Simulation summary

Within r2SCAN + SOC, ordered Cd0.2Zn0.8Te0.8S0.2 (space group Imm2) is found to have a ni at 900 K of 3.2e+15 cm^-3.